DFT results

PBEsol run on cubic In3AlSb4 (P-43m, #215) finished: Vickers hardness predicted by an empirical model = 3.376 GPa, longitudinal acoustic velocity (polycrystalline average) = 3.736 km/s, polycrystalline shear wave velocity = 2.041 km/s, elastic Debye temperature θ_D = 210.8 K
PET-OMAD-S (machine-learned potential) run on cubic In3BSb4 (P-43m, #215) finished: Vickers hardness predicted by an empirical model = 3.434 GPa, longitudinal acoustic velocity (polycrystalline average) = 3.724 km/s, polycrystalline shear wave velocity = 1.961 km/s, elastic Debye temperature θ_D = 211.1 K
PBEsol run on SnSi3C4 (P-43m) finished: Vickers hardness predicted by an empirical model = 22.30 GPa, longitudinal acoustic velocity (polycrystalline average) = 9.344 km/s, polycrystalline shear wave velocity = 5.726 km/s, elastic Debye temperature θ_D = 832.1 K